First-principles data

At the r2SCAN+D3(BJ) level, In3GaAs4 [Amm2] (remark: doubtful: it includes the strain energy of another functional's geometry) shows an energy of mixing from InAs and GaAs in the P42/mnm structure of 16.95 meV/atom.

At the DFT (r2SCAN) level, ordered In₀.₂₅Ga₀.₇₅As [Amm2] shows an energy of mixing from InAs and GaAs in the P42/mnm structure of 20.23 meV/atom.